According to DFT-PBE, the (11-20) face of Sn₃SiGeC₃ (R3m, rhombohedral) (3.6 Å film) has a mean distance to the nearest neighbour of 1.930 Å, a distance between the film's outermost nuclei of 3.160 Å and a shortest distance between two atoms of 1.297 Å.

According to AM05, a neutral Zr vacancy (4-fold site) in Zr3GeO8 (I-42m) (24-atom cell, from the pure elements) (remark: doubtful: it includes the strain energy of another functional's geometry) has a defect formation energy of 16.7 eV.

According to DFT-r2SCAN, neutral oxygen in an interstitial position (Oᵢ) in α-Ge₃N₄ (28-atom cell) has a theoretical widest gap near the Fermi level of 2.212 eV and a theoretical gap between filled and empty levels of 2.212 eV.

According to DFT-PBEsol, CsSr₂AsCl₂ (P-6m2, hexagonal) has a lattice constant a of 4.383 Å and a lattice constant c of 11.93 Å.

According to DFT-PBE, the (10-10) face of Re₃Co (P6₃/mmc, hexagonal) (4.6 Å film) has a density of states within about 0.2 eV of the Fermi level of 1.097 states/eV per atom.

According to RPBE, the (100) face of polar orthorhombic ZrO₂ (5.3 Å film) (remark: doubtful: the cells may differ in a second way, such as a distortion that only some of them made, so their differences needn't come from the stated change) has an ionization energy of 7.0 eV.

According to DFT-PBEsol, the (010) face of Zr₄CN₃ (C2/m, monoclinic) (4.8 Å film) has a work function of 3.5 eV.

At the DFT-PBEsol level, the (100) face of SnSb (I-4m2, tetragonal) (11.9 Å film) shows a mean distance to the nearest neighbour of 2.931 Å, a distance between the film's outermost nuclei of 9.635 Å and a shortest distance between two atoms of 2.912 Å.